Computed values

## bare W(110), Ti atom (in I3Ti; bonded to 3 I, and to 4 W of the surface) of reacted TiI4 (split into I3Ti (on W) and I (on W)), coverage 0.88 per nm²
r²SCAN+rVV10 results
remark: other products may be lower
shortest bond length Ti-I: 2.76 Å
longest bond length Ti-I: 3.06 Å
shortest bond length Ti-W (to the surface): 2.64 Å
longest bond length Ti-W (to the surface): 3.07 Å
height above the adsorbate-free surface's top heavy atom: 2.1 Å

## BP (F-43m) with S on 3.12% of the P sites (1.3×10²¹ cm⁻³), periodic array of neutral dopants, at the undoped r2SCAN lattice, no spin-orbit coupling
LAK on r²SCAN geometries results
remark: the same calculation in HSE06 missed its lab check
optical effective mass (undoped host with as many electrons in rigid bands): 0.416 m_e
unscreened plasma energy (undoped host with as many electrons in rigid bands): 2.11 eV

## oxygen atom adsorbed on the Si termination of ZrSi<sub>2</sub>(021), axes c < a < b, the most weakly bound atom of an adsorbed layer of 4.9 O atoms/nm² (3 per cell), with the others left on the surface, most stable site
rev-vdW-DF2 results
vibrational frequency of O in the fixed host (lowest of three modes): 204 cm⁻¹
vibrational frequency of O in the fixed host (middle of three modes): 427 cm⁻¹
vibrational frequency of O in the fixed host (highest of three modes): 683 cm⁻¹

## HfO<sub>2</sub> [Pca2<sub>1</sub>], H interstitial complexed with a Sc dopant on a Hf site, charge 0, C1 symmetry, local vibrational mode: the 3rd highest of 3, a bend or wag of H across its bond to O
PBEsol at r²SCAN's lattice results
remark: may lie within the host's longitudinal optical band
harmonic wavenumber: 769 cm-1

## amorphous In-Ga-Zn oxide (In:Ga:Zn = 1:4:1), Zn atom (bonded to 4 O; 2.86 Å from the defect) at an O vacancy holding two H (charge +2; as one H on metal and a hydroxyl; the missing O was bonded to 3 Ga; nearest metals Ga at 1.5 Å, Zn at 2.9 Å, Ga at 3.0 Å, Ga at 3.0 Å and Ga at 3.0 Å)
LAK on r²SCAN geometries results
remark: such values missed their lab check; a learned potential made the glass; includes a lasting rearrangement of the glass
quadrupole coupling C_Q of ⁶⁷Zn: 8.9 MHz

## the aqueous cleavage of the Ta-O bond of TaO(OH)2-OTaO(OH)2 (a cluster model of Ta2O5) by HF2⁻ with NH4⁺, 3 further explicit waters, etchant at 1 mol/L, its parts already together, a path on which the metal first binds the new group
PBE0-D3(BJ)/SMD//B3LYP-D4 results
remark: this method missed its lab check; rough, as its top isn't a saddle; the metal has fewer neighbors than in many solids, so may react far more easily than its film; the metal may hold too few waters; ωB97M-V's barriers on metals are below measured ones; forms with a further bridge, which can be much lower, were left out
Gibbs energy barrier at 25 °C (largest rise from the reactants or any minimum reached first): 54.6 kJ/mol
log10 of the Eyring rate per bond in s⁻¹ (25 °C, 1 mol/L of preassociated etchant): 3.2

## M-phase (P21/c) Hf<sub>0.5</sub>Zr<sub>0.5</sub>O<sub>2</sub> (001) film with 6 layers of metal ions and vacuum on both sides, Hf and Zr in alternate planes, 2×1 cell, bare, doped with 2 Dy for Hf and 1 O vacancy per 53 Å² cell, dopants in the outermost cation layer at the face with the lower vacuum level before doping
r²SCAN+rVV10 results
remark: not checked against measurements
mean change on doping in the bond vectors of cation layer 1 (counted from the face with the higher vacuum level before doping): 0.02 Å
mean change on doping in the bond vectors of cation layer 2 (counted from the face with the higher vacuum level before doping): 0.02 Å
mean change on doping in the bond vectors of cation layer 3 (counted from the face with the higher vacuum level before doping): 0.03 Å
mean change on doping in the bond vectors of cation layer 4 (counted from the face with the higher vacuum level before doping): 0.07 Å
mean change on doping in the bond vectors of cation layer 5 (counted from the face with the higher vacuum level before doping): 0.18 Å
mean change on doping in the bond vectors of cation layer 6 (counted from the face with the higher vacuum level before doping): 0.67 Å

## clean β-Si<sub>3</sub>N<sub>4</sub>(0001) slab, Ti atom (bonded to 4 O, and to N of the surface) of intact adsorbed Ti(OiPr)4, coverage 0.67 per nm²
r²SCAN ΔSCF on r²SCAN+rVV10 geometries results
remark: not checked against measurements; the surface is metastable, as it has a lower form; less sure, as electrons probably drifted into a level that the hole pulls down; less sure for a transition metal in a compound
core-level Ti 2p3/2 binding-energy shift (relative to Ti bonded to 4 O in gaseous Ti(OiPr)4): 0.75 eV
final-state (screening) part of the Ti 2p3/2 shift (relative to Ti bonded to 4 O in gaseous Ti(OiPr)4): -1.71 eV

## 2H-AlN, Mg dopant on an Al site complexed with a C dopant on a N site, charge 0, spin 1, about Cs symmetry, nucleus: N with 3 Al at 1.84 to 1.87 Å and 1 Mg at 1.99 Å, 3.33 Å from the atom with the most spin, mean of 2 alike
HSE06 results
remark: the ground state is unsure
net p spin on the atom (in its PAW sphere): 0.029 electrons

## monoclinic Ga<sub>2</sub>O<sub>3</sub>, O vacancy complexed with a N dopant on an O site, on the O site with 3 Ga neighbours at a mean 1.91 Å and the O site with 4 Ga neighbours at a mean 2.01 Å, net spin 0 μB at charge +1 and 1 μB at charge 0, in a metastable form at charge +1
HSE06 + one-dimensional multiphonon theory results
remark: one charge is never the lowest (negative U); one vibration describes it poorly; the host also self-traps holes; such values missed their lab check badly, and real capture can be far faster
direct multiphonon capture cross-section at 300 K (hole capture at charge 0): 5.9e-23 cm²
direct multiphonon capture cross-section at 150 K (hole capture at charge 0): 3.6e-24 cm²
direct multiphonon capture cross-section at 450 K (hole capture at charge 0): 8.1e-22 cm²
direct multiphonon capture coefficient at 300 K (hole capture at charge 0): 3.6e-16 cm³/s
activation energy of the capture cross-section near 300 K (hole capture at charge 0): 0.15 eV

## gaseous SnFBr3, name: tribromofluorotin
binary-encounter-Bethe (BEB) theory on G0W0 levels//ωB97X-D3(BJ) results
remark: not checked against measurements
electron-impact ionization rate coefficient (Maxwellian electrons, kT = 2 eV): 3.3e-16 m³/s
electron-impact ionization rate coefficient (Maxwellian electrons, kT = 3 eV): 3.2e-15 m³/s
electron-impact ionization rate coefficient (Maxwellian electrons, kT = 5 eV): 2.3e-14 m³/s
electron-impact ionization rate coefficient (Maxwellian electrons, kT = 10 eV): 1.2e-13 m³/s

## interstitial oxygen near the 4H-SiC(1-100)/SiO<sub>2</sub> interface, 1.8 Å into the 4H-SiC from interface 2, bonded to 1 C + 1 Si at charge +2, bonded to 3 Si at charge -2, Fermi level at the VBM of 4H-SiC, against O2 molecules
r2SCAN results
remark: one site in one model; not checked against measurements
formation energy (charge +1): -0.64 eV
formation energy (charge -2): 4.80 eV

## clean Al(111) surface, surface Al atom (bonded to 9 Al, and to Si of the adsorbate; 0.2 Å above the adsorbate-free surface's top heavy atom) beside reacted SiHCl3 (split into Cl2HSi (on Al) and Cl (on Al)), coverage 0.91 per nm²
RPBE ΔSCF on r²SCAN+rVV10 geometries results
remark: its lab check passed, but had no case like this; other products may be lower
core-level Al 2p3/2 binding energy (from the Fermi level, calibrated to one measured line): 72.59 eV
core-level Al 2p3/2 binding-energy shift (relative to the substrate's own line): -0.05 eV

## Cu(CH3CH(CH2)CH3) adsorbed on Al/Cu-terminated η2-CuAl(001) (axes b < c < a)
rev-vdW-DF2 results
remark: this method missed its lab check
formation energy (against Cu(s), CH4(g) and H2(g)): 2.22 eV

## amorphous In-Ga-Zn oxide (In:Ga:Zn = 3:2:1), In atom (bonded to 6 O; 3.00 Å from the defect) at interstitial H (charge -1; as H on metal; nearest metals Zn at 1.8 Å, In at 1.9 Å, Ga at 2.6 Å, Ga at 3.0 Å and In at 3.0 Å)
r2SCAN results
remark: not checked against measurements; a learned potential made the glass; usually not the lowest form at this charge; without the cell's charged background, about 0.2 eV higher per unit of positive charge; with the core hole its sign may differ
initial-state In 1s binding-energy shift (relative to its element's mean in the defect-free film): -0.49 eV
initial-state In 1s binding-energy shift (relative to the same atom without the defect): -0.04 eV

## low quartz (SiO<sub>2</sub>), H interstitial complexed with an Al dopant on a Si site, net spin 0 μB at charge 0 and 1 μB at charge -1
r2SCAN results
remark: one charge is never the lowest (negative U); one vibration describes it poorly; from an extrapolated curve; such barriers missed their lab check, and real ones can be far lower
classical capture barrier from the configuration-coordinate curves (electron capture at charge 0): 1.02 eV
Marcus capture barrier (electron capture at charge 0): 0.84 eV